Simulation summary

With r2SCAN+rVV10, we obtain for SiCl2 adsorbed on Ru(0001)-(2×2)-O with 0.25 ML O in hcp hollows (adsorbed as the whole molecule, 0.99 per square nanometre) (remark: not checked against measurements; a bond of the surface opens) an adsorption energy, negative when adsorption is favourable of -3.70 eV.